Q: What does r²SCAN+rVV10 give for a surface Ti atom (bonded to 5 N, and to Cl of the adsorbate; 0.1 Å below the adsorbate-free surface's top heavy atom; one of 2 alike) beside intact adsorbed SiH2Cl2 on clean (100)-oriented TiN surface (at a coverage of 0.86/nm²) (remark: at best metastable, as a reacted form is lower)?
A: The minimum Ti–N bond length is 2.01 Å, the distance from Ti to its farthest bonded N neighbor is 2.25 Å and the Ti–Cl bond length to the adsorbate is 2.64 Å.

Task: estimate the RPBE result for Rh.
Answer: relaxed volume difference with respect to the rev-vdW-DF2 value 3.3 %

Q: What does RPBE ΔSCF on r²SCAN+rVV10 geometries give for a Zn atom (in CH3Zn; bonded to C, and to 2 Ru of the surface) of reacted ZnMe2 (split into CH3Zn (on Ru) and CH3 (on Al and Ru)) on clean (110)-oriented RuAl surface (at a coverage of 1.00/nm²) (remark: not checked against measurements; other products may be lower)?
A: The core-level Zn 2p3/2 binding-energy shift (relative to Zn bonded to 2 C in gaseous ZnMe2, after adding the adsorbate-free surface's work function) is -3.09 eV.

Task: estimate the PBE0-D3(BJ)//ωB97X-D3(BJ) result for the gas-phase ion-pair formation e⁻ + GaMe2Br → GaMe2⁺ + Br⁻ + e⁻ (remark: not checked against measurements).
Answer: thermochemical reaction threshold ΔE(0 K) 6.75 eV

Task: estimate the r²SCAN+rVV10//rev-vdW-DF2 result for the decomposition of adsorbed CHOH to adsorbed COH and adsorbed H on the nitrogen-terminated (10-11) face of ε-TaN (remark: not checked against measurements).
Answer: surface reaction energy ΔE, each adsorbate in its own cell -0.46 eV

Task: estimate the ωB97X-D3(BJ) result for the abstraction reaction RuCl2(CO)3 + H → RuCl(CO)3 + HCl in the gas phase.
Answer: d(Ru-Cl) for the reacting bond of reactant 1 2.31 Å, MBO of the reacting Ru–Cl bond in reactant 1 0.95 and atomic charge of Ru in the first reactant from Hirshfeld population analysis 0.39 e

Task: estimate the r2SCAN result for Mg on Ga's site with added H near the interface of amorphous SiO2 on amorphous InGaZnO4 (model 2) (depth in a-InGaZnO4 = 3.9 Å, relative to interface 1) (remark: one site in one model; this method missed its lab check).
Answer: O–H bond length in charge state 0 0.974 Å, harmonic O-H stretching-mode wavenumber (q = 0) 3603 cm⁻¹, O-H stretching-mode wavenumber including anharmonicity, charge state 0 3410 cm⁻¹, harmonic O-D stretching-mode wavenumber in the 0 charge state 2623 cm⁻¹ and anharmonic O-deuterium stretching vibrational frequency in the 0 charge state 2520 cm⁻¹

Task: estimate the transition-state theory on rev-vdW-DF2//r²SCAN+rVV10 result for the reaction [C2H3O2]* + Hf(NO3)4 → NO3* + [C2H3O2]Hf(NO3)3 at a full inhibitor layer of acetic acid (bound by AcOH + OH* → C2H3O2* + H2O; 3.4 per nm²) on amorphous SiO2 with 4.1 OH per nm² (1.45 nm² cell, gas at 10 Pa) (remark: not checked against measurements; an unconfirmed saddle; one patch of a glass that a learned potential made; the slab has a lower form; with estimated vibrations).
Answer: log10 of the net turnover frequency in s⁻¹ at 150 °C, neglecting competing reactions -11.5, log10 of the net turnover frequency in s⁻¹ at 250 °C, neglecting competing reactions -10.0 and log10 of the net turnover frequency in s⁻¹ at 350 °C, neglecting competing reactions -9.0

Q: What does RPBE ΔSCF on r²SCAN+rVV10 geometries give for a surface Ti atom (bonded to 7 Si, and to Ga of the adsorbate; level with the adsorbate-free surface's top heavy atom) beside reacted GaEt3 (split into C4H10Ga (on Si and Ti) and C2H5 (on Si and Ti)) on pristine (001) facet of C54-type TiSi2 (at a coverage of 0.64/nm²) (remark: its lab check passed, but had no case like this; the thin slab distorts; the surface is metastable, as it has a lower form; its calibration, in a metal, may not carry over; other products may be lower)?
A: The Ti 2p3/2 core-electron binding energy (CEBE) from EF on a scale anchored to one measured line is 453.95 eV.

Q: What does PBEsol (partly with r²SCAN force constants) + T-matrix and Boltzmann transport give for an interstitial Ni atom (Ni_{i}) in zincblende BP (space group F-43m) (neutral defects at 1e20 cm⁻³) (remark: the same calculation in r2SCAN missed its lab check)?
A: The lattice thermal conductivity (LTC) at T = 200 K is 304 W m⁻¹ K⁻¹, the lattice thermal conductivity (LTC) at T = 400 K is 162 W m⁻¹ K⁻¹ and the lattice thermal conductivity (LTC) at T = 600 K is 114 W m⁻¹ K⁻¹.

Q: What does ωB97M-V//ωB97X-D3(BJ) give for the gas-phase dissociative electron attachment e⁻ + PH2(SiMe3) → PH2 + SiMe3⁻ (remark: not checked against measurements)?
A: The thermochemical reaction threshold ΔE(0 K) is 2.37 eV.

Task: estimate the ωB97M-V//ωB97X-D3(BJ) result for gaseous BCl3(PH3) (name: trichloro(phosphine)boron).
Answer: H 1s contribution to the orbital occupied by the extra electron at the optimized anion geometry 30 %, P 3p contribution to the orbital occupied by the extra electron at the optimized anion geometry 24 %, Cl 3p contribution to the orbital occupied by the extra electron at the optimized anion geometry 11 %, B 2p contribution to the orbital occupied by the extra electron at the optimized anion geometry 9 %, B 2s contribution to the orbital occupied by the extra electron at the optimized anion geometry 7 % and P 3s contribution to the orbital occupied by the extra electron at the optimized anion geometry 6 %

Task: estimate the PBE0-D3(BJ)//ωB97X-D3(BJ) result for gaseous TiCpH⁻ (quartet, anion of: (cyclopentadienyl)hydridotitanium) (remark: the doublet is spin-contaminated, so the true gap may differ much; a ground state's spin is unsure; more diffuse functions might bind the anion more).
Answer: doublet-state electronic energy with respect to the quartet state 0.21 eV

Q: What does HSE06 give for Ga-site Cr (Cr_{Ga}) in GaN (global-minimum configuration found for each charge state) (remark: not checked against measurements)?
A: The Fermi level above EV at which the stable charge state changes between +1 and 0, for a hydrostatic volume change of -1.5% is 2.073 eV, the Fermi level above EV at which the stable charge state changes between +1 and 0, for a hydrostatic volume change of +1.5% is 2.000 eV, the (+1/0) charge transition level above the VBM at -2% biaxial strain in the (001) plane is 2.105 eV, the (+1/0) charge transition level above the VBM at +2% biaxial strain in the (001) plane is 1.823 eV, the Fermi level above EV at which the stable charge state changes between +1 and 0, for the lowest-energy defect orientation at -1% strain under uniaxial stress along [100] is 1.984 eV and the Fermi level above EV at which the stable charge state changes between +1 and 0, for the lowest-energy defect orientation at +1% strain under uniaxial stress along [100] is 1.955 eV.

Q: What does r²SCAN+rVV10 give for tetragonal ZrO2:Ce (P42/nmc, Ce at 6.25% of cations) (polar-phase (111) in-plane lattice, ε∥ = +2%, this phase in its lowest-energy epitaxial orientation, single quasirandom Zr30Ce2O64 supercell) (remark: not checked against measurements)?
A: The ⟨ε∞⟩ is 5.18.

Task: estimate the B3LYP-D4/C-PCM result for the second transition state in the aqueous cleavage of the Si-O bond of Si(OSiH3)2(NH2)-OSiH3 (a cluster model of silicon oxynitride) by OH⁻ (3 further explicit waters, etchant at 1 mol/L, associative path; at this point: Si-O breaks).
Answer: r(Si–O_leaving) 2.442 Å and imaginary frequency (absolute value) 134 cm⁻¹

Task: estimate the r²SCAN with HSE06 band edges + a hydrogenic model with r²SCAN's band mass result for Ga-site Hf (Hf_{Ga}) in monoclinic Ga2O3 (4i Wyckoff site, 6 O neighbours, mean distance 2.00 Å) (remark: spin-orbit coupling matters here, and is left out; less sure for a partly filled d or f shell; the host's gap may be too narrow; this method missed its lab check).
Answer: (+/0) CTL above the VBM 4.17 eV and (+/0) CTL below the CBM 0.03 eV

Task: estimate the RPBE result for the Σ9 (110) twist grain boundary in fcc Al (remark: the same calculation in r2SCAN missed its lab check).
Answer: grain boundary energy 0.560 J/m2

Q: What does scalar-relativistic MP2 give for the P–K pair (neutral atoms, isolated) (lowest-energy state found, with respect to the isolated atoms) (remark: not checked against measurements)?
A: The energy relative to the separated atoms at R = 1.2 Å is 34.90 eV, the energy relative to the separated atoms at R = 1.3 Å is 23.01 eV, the energy relative to the separated atoms at R = 1.4 Å is 15.47 eV, the energy relative to the separated atoms at R = 1.5 Å is 10.64 eV, the energy relative to the separated atoms at R = 1.6 Å is 7.492 eV and the energy relative to the separated atoms at R = 1.8 Å is 3.939 eV.

Q: What does harmonic transition-state theory on RPBE//rev-vdW-DF2 give for the reaction RuO* → Ru* + O* on Ru(0001)?
A: The log10(k1/s⁻¹), forward step, T = 200 °C is 5.3, the log10(k1/s⁻¹), forward step, T = 300 °C is 6.5, the log10(k1/s⁻¹), forward step, T = 400 °C is 7.3 and the base-10 logarithm of the per-site reverse rate constant in s⁻¹ at 300 °C and unit coverages is 6.0.

Q: What does optB88-vdW//rev-vdW-DF2 give for Me-amd adsorbed on Si-terminated CoSi2(111) (Me-amd: N,N'-dimethylacetamidinate) (remark: the same calculation in rev-vdW-DF2 missed its lab check)?
A: The reaction energy to form it from the gases CH4, NH3 and H2 is 2.93 eV.

Q: What does r2SCAN give for B2 TiRh (remark: the lattice has imaginary phonons at 295 K in one or more functionals)?
A: The lattice constant a is 3.0909 Å.
When it is measured, a = 3.126 Å (CsCl type, 1273 K, X-ray diffraction).

Q: What does r2SCAN give for N_O in the TiN(001)–m-ZrO2(010)–TiN(001) capacitor stack (3.4 Å from the electrode's outer plane at interface 1, in the monoclinic ZrO2, at a site bonded to 1 Ti + 2 Zr, 9.2×10¹³ per cm²) (remark: one site in one model; the defect moves or rebonds away from this site)?
A: The Bader charge transfer from defect to electrode, in electrons gained by the electrode is -0.33, the N–Zr bond length, the shortest bond of the N atom is 2 Å and the Bader charge of the N atom is -1.67 e.

Task: estimate the PBEsol result for monoclinic (P21/c) ZrO2 with Ga on 3.12% and Sc on 3.12% of cation sites and compensating vacancies on 1.56% of O sites (zero stress, one Zr30GaScO63 special quasirandom structure (SQS)) (remark: not checked against measurements).
Answer: ΔE relative to the polar Pca2_1 phase -49.1 meV per formula unit

Q: What does harmonic transition-state theory on r²SCAN+rVV10//rev-vdW-DF2 give for the reaction W(OH)F4* → WOF4* + H* on Si-terminated tetragonal WSi2(112) (remark: the same calculation in rev-vdW-DF2 missed its lab check on barriers; a lower minimum than the products' lies just after the saddle)?
A: The base-10 logarithm of the per-site reverse rate constant in s⁻¹ at 300 °C and unit coverages is 2.2.

Q: What does r2SCAN give for missing O atom with H added, near the boundary of amorphous HfO2 on amorphous SiO2 (depth in a-HfO2 = 0.3 Å, relative to interface 1) (remark: one site in one model; its depth differs with its charge; the same calculation in HSE06 missed its lab check)?
A: The ε(+1/-1) − E_VBM, a-HfO2 is 3.17 eV.

Q: What does HSE06 give for F_i defect in amorphous In-Ga-Zn oxide, cation ratio In:Ga:Zn = 1:1:2 (site occupied as fluoride at defect charge -1, F lying 2.27 Å from one Zn and 2.29 and 2.31 Å from two In cations, electron chemical potential at the CBM, ½F2 reference state) (remark: a learned potential made the glass; not checked against measurements; one site in one model)?
A: The E^f (q = -1) is -3.16 eV.

Q: What does r²SCAN+rVV10//rev-vdW-DF2 give for the reaction HfHCl* → HfCl* + H* on Hf/N-terminated HfN(100) (remark: this method puts whole depositions too far uphill; the program warned about an electronic state)?
A: The surface reaction energy ΔE, each adsorbate in its own cell is 0.86 eV.

Q: What does r²SCAN+rVV10 give for the reaction MoO2Cl* + H2 → (MoO2Cl·H2)* (with its H-H bond parted) on hydroxylated monoclinic ZrO2(-111), with 4.5 bridging OH per nm², carrying the product of O-H* + MoO2Cl2 → O-MoO2Cl* + HCl (1.33 nm² of surface per supercell) (remark: not checked against measurements; the precursor's own reaction is doubtful)?
A: The activation energy from the adsorbed state is 1.79 eV and the ETS − E(separated reactants) is 1.60 eV.

Task: estimate the B2GP-PLYP-D3(BJ)//ωB97X-D3(BJ) result for the gas-phase dissociative ionization e⁻ + 2-C4F6 → CF3CC⁺ (rearranged) + CF3 + 2 e⁻ (parent molecule: hexafluoro-2-butyne) (remark: this method's mean absolute error is over its lab check's limit).
Answer: thermochemical reaction threshold ΔE(0 K) 15.45 eV

Task: estimate the rev-vdW-DF2 result for the reaction (CH3)3CNH2* → (CH3)3CNH* + H* on Mo(110).
Answer: breaking N-H bond distance at the TS 1.34 Å, rigid-slab imaginary frequency at the first-order saddle point, given as a positive number 1294 cm⁻¹, transition-state net Bader charge of the adsorbate -0.36 e and ZPE correction to the forward barrier -0.20 eV

Task: estimate the optB88-vdW//rev-vdW-DF2 result for the reaction Cu(hfac)* + O* → Cu(CF3C(O)CC(CF3)O)* + OH* on Cu(111) (hfac: hexafluoroacetylacetonate) (remark: this method puts whole depositions too far uphill).
Answer: surface reaction energy ΔE, each adsorbate in its own cell 0.31 eV